1. clean RuAl(110) slab, surface Ru atom (bonded to 6 Al and 4 Ru, and to C and O of the adsorbate; 0.1 Å above the adsorbate-free surface's top heavy atom) beside intact adsorbed HCHO, at a coverage of 1.00/nm²: r2SCAN ΔSCF on r2SCAN+rVV10 geometries (remark: its lab check passed, but had no case like this) Ru 3d5/2 core-level shift with respect to the substrate line 0.31 eV, initial-state term of ΔEB(Ru 3d5/2) relative to the substrate line 0.38 eV, relaxation contribution to the Ru 3d5/2 chemical shift with respect to the substrate peak -0.07 eV